DFT results

harmonic transition-state theory on r²SCAN+rVV10//rev-vdW-DF2 predicts that SiH2OC(CH3)(CHC(CH3)(O))* → acac* + SiH2* on Ru(10-11) (acac: acetylacetonate) (remark: the same calculation in rev-vdW-DF2 missed its lab check on barriers; the barrier may be too low, as DFT didn't follow the whole path) has a log10(kf/s⁻¹) at 200 °C of 12.4, a log10(kf/s⁻¹) at 300 °C of 12.5 and a log10(kf/s⁻¹) at 400 °C of 12.6.
harmonic transition-state theory on r²SCAN+rVV10//rev-vdW-DF2 gives N2O* → NO* + N* on Mo(110) precovered with 10.7 O/nm² (surface cell area 1.12 nm²) (remark: the same calculation in rev-vdW-DF2 missed its lab check on clean surfaces' barriers; the layer rearranges into a higher form than its reference, and a lower one may exist; an adsorbed state may be short-lived; it may split as it lands; the layer has a lower arrangement that the search missed; the barrier may be far too high, as the path may not begin at the reactant's lowest pose; the barrier may be far too high, as the top wasn't joined to the reactant; no saddle, as the path falls straight to the products) a log10(kf/s⁻¹) at 200 °C of 5.3, a log10(kf/s⁻¹) at 300 °C of 6.8 and a log10(kf/s⁻¹) at 400 °C of 7.9.
harmonic transition-state theory on RPBE//rev-vdW-DF2 gives the reaction CCCHCHCC* → CCHCHCC* + C* on Ir(100) a log10(kf/s⁻¹) at 200 °C of -1.4, a log10(kf/s⁻¹) at 300 °C of 1.1, a log10(kf/s⁻¹) at 400 °C of 2.9 and a log10(k_rev/s⁻¹) at 300 °C, per site at unit coverages of 0.5.
harmonic transition-state theory on r²SCAN+rVV10//rev-vdW-DF2 gives the reaction NO* → N* + O* on Al/Ru-terminated RuAl(110) (remark: the same calculation in rev-vdW-DF2 missed its lab check on barriers; the slab's lower magnetic state isn't used) a log10(kf/s⁻¹) at 200 °C of 10.9, a log10(kf/s⁻¹) at 300 °C of 11.1, a log10(kf/s⁻¹) at 400 °C of 11.2 and a log10(k_rev/s⁻¹) at 300 °C, per site at unit coverages of -10.1.
harmonic transition-state theory on RPBE//rev-vdW-DF2 predicts that the reaction Ti(N(CH3)2)2Cl2* + H* → Ti(N(CH3)2)Cl2* + HN(CH3)2* on Si-terminated C49-TiSi2(021) (axes a < c < b) has a log10 of the forward rate coefficient in s⁻¹ per surface site at 200 °C, for unit coverages of the reactants of -7.0, a log10 of the forward rate coefficient in s⁻¹ per surface site at 300 °C, for unit coverages of the reactants of -3.4, a log10 of the forward rate coefficient in s⁻¹ per surface site at 400 °C, for unit coverages of the reactants of -0.9 and a log10(k_rev/s⁻¹) at 300 °C, per site at unit coverages of -7.4.
harmonic transition-state theory on r²SCAN+rVV10//rev-vdW-DF2 gives the reaction Cu(P(CH3)3)(Cp)* → Cu(P(CH3)3)* + (Cp)* on Al-terminated θ-CuAl2(001) precovered with 6.6 CH3 per nm² (1.83 nm² cell) (remark: the same calculation in rev-vdW-DF2 missed its lab check on clean surfaces' barriers; the surface itself rearranges; the saddle has no imaginary mode on a rigid slab; the layer rearranges into a higher form than its reference, and a lower one may exist; may be too fast, as any rise to the separated fragments isn't counted) a log10(kf/s⁻¹) at 200 °C of 9.4, a log10(kf/s⁻¹) at 300 °C of 9.6 and a log10(kf/s⁻¹) at 400 °C of 9.7.
harmonic transition-state theory on r²SCAN+rVV10//rev-vdW-DF2 gives cyclo[CH(SiCl)CHCHCHCH]* → (Cp)* + SiCl* on the Sc/Si-terminated ScSi(010) surface (axes c < a < b) (remark: the same calculation in rev-vdW-DF2 missed its lab check on barriers; the path may rise further; only an estimate, as no saddle converged) a log10(kf/s⁻¹) at 200 °C of 9.0, a log10(kf/s⁻¹) at 300 °C of 9.4 and a log10(kf/s⁻¹) at 400 °C of 9.7.
harmonic transition-state theory on optB88-vdW//rev-vdW-DF2 gives the bond scission of adsorbed Rh(CH2CHCH2) that gives Rh(CH2CHCH)* and H* on rhodium (100) (remark: the same calculation in rev-vdW-DF2 missed its lab check on barriers) a log10(kf/s⁻¹) at 200 °C of 9.3, a log10(kf/s⁻¹) at 300 °C of 9.9, a log10(kf/s⁻¹) at 400 °C of 10.4 and a log10(k_rev/s⁻¹) at 300 °C, per site at unit coverages of 8.6.
harmonic transition-state theory on RPBE//rev-vdW-DF2 predicts that the decomposition of adsorbed SiIN(C(CH3)(NCH3))(CH3) to adsorbed N,N'-dimethylacetamidinate and adsorbed SiI over the Co/Si-terminated (110) surface of CoSi2 (Me-amd: N,N'-dimethylacetamidinate) has a log10(kf/s⁻¹) at 200 °C of 11.1, a log10(kf/s⁻¹) at 300 °C of 11.5, a log10(kf/s⁻¹) at 400 °C of 11.7 and a log10(k_rev/s⁻¹) at 300 °C, per site at unit coverages of 1.7.
harmonic transition-state theory on rev-vdW-DF2 gives the HF* → F* + H* elementary step on the (110) facet of ZrAl3 in the D0₂₃ structure (Al termination) (remark: this method missed its lab check on barriers) a log10(kf/s⁻¹) at 200 °C of 12.6, a log10(kf/s⁻¹) at 300 °C of 12.5, a log10(kf/s⁻¹) at 400 °C of 12.4, a log10(k_rev/s⁻¹) at 300 °C, per site at unit coverages of -3.5 and a log10 γ at 300 °C, γ = reaction probability per gas-surface collision of -0.1.
harmonic transition-state theory on optB88-vdW//rev-vdW-DF2 predicts that the reaction Ni(CH2CHCH2)(Cp)* → Ni(Cp)* + CH2CHCH2* on Si-terminated NiSi2(111) precovered with 5.2 I per nm² (surface cell area 1.15 nm²) (remark: the same calculation in rev-vdW-DF2 missed its lab check on clean surfaces' barriers; may be too fast, as any rise to the separated fragments isn't counted) has a log10(kf/s⁻¹) at 200 °C of 7.0, a log10(kf/s⁻¹) at 300 °C of 8.1 and a log10(kf/s⁻¹) at 400 °C of 8.9.
harmonic transition-state theory on RPBE//rev-vdW-DF2 predicts that the reaction Ni(acac)* → Ni(CH3C(O)CHC(CH2)O)* + H* on Al-terminated Ni2Al3(10-11) (acac: acetylacetonate) (remark: the barrier may be too low, as DFT didn't follow the whole path) has a log10(kf/s⁻¹) at 200 °C of 9.7, a log10(kf/s⁻¹) at 300 °C of 10.2, a log10(kf/s⁻¹) at 400 °C of 10.5 and a log10(k_rev/s⁻¹) at 300 °C, per site at unit coverages of 12.3.
harmonic transition-state theory on r²SCAN+rVV10//rev-vdW-DF2 predicts that SiC(CH3)(NCH3)2* → Me-amd* + Si* on the Ni(111) surface (Me-amd: N,N'-dimethylacetamidinate) (remark: the same calculation in rev-vdW-DF2 missed its lab check on barriers; the saddle has no imaginary mode on a rigid slab) has a log10(kf/s⁻¹) at 200 °C of 12.4, a log10(kf/s⁻¹) at 300 °C of 12.5, a log10(kf/s⁻¹) at 400 °C of 12.6 and a log10(k_rev/s⁻¹) at 300 °C, per site at unit coverages of -3.7.
harmonic transition-state theory on optB88-vdW//rev-vdW-DF2 predicts that the reaction MoOCl4* → MoOCl3* + Cl* on Si-terminated tetragonal MoSi2(112) precovered with 6.5 CH3 per nm² (1.24 nm² cell) (remark: the same calculation in rev-vdW-DF2 missed its lab check on clean surfaces' barriers; the surface itself rearranges; the layer rearranges into a higher form than its reference, and a lower one may exist; an adsorbed state may be short-lived; the layer has a lower arrangement that the search missed; the barrier may be too high, as the path starts above the reactants' lowest state; may include a further rebuilding of the surface; may be too fast, as any rise to the separated fragments isn't counted) has a log10(kf/s⁻¹) at 200 °C of 5.6, a log10(kf/s⁻¹) at 300 °C of 6.8 and a log10(kf/s⁻¹) at 400 °C of 7.6.
harmonic transition-state theory on optB88-vdW//rev-vdW-DF2 gives the reaction SiH3CH3* → CH3* + SiH3* on Si-terminated PtSi(011) (axes b < a < c) precovered with 5.1 F per nm² (1.58 nm² cell) (remark: the same calculation in rev-vdW-DF2 missed its lab check on clean surfaces' barriers; it may split as it lands) a log10(kf/s⁻¹) at 200 °C of -10.3, a log10(kf/s⁻¹) at 300 °C of -6.4 and a log10(kf/s⁻¹) at 400 °C of -3.7.
harmonic transition-state theory on rev-vdW-DF2 predicts that the reaction Hf(NH2)Cp2Cl* + H* → Hf(NH2)Cp2* + HCl* on Hf/N-terminated HfN(100) (remark: this method missed its lab check on barriers; the path may rise further; the barrier may be far too high, as the path may not begin at the reactant's lowest pose; only an estimate, as no saddle converged; a reactant or product has no intact minimum) has a log10 of the forward rate coefficient in s⁻¹ per surface site at 200 °C, for unit coverages of the reactants of -28.2, a log10 of the forward rate coefficient in s⁻¹ per surface site at 300 °C, for unit coverages of the reactants of -20.8 and a log10 of the forward rate coefficient in s⁻¹ per surface site at 400 °C, for unit coverages of the reactants of -15.7.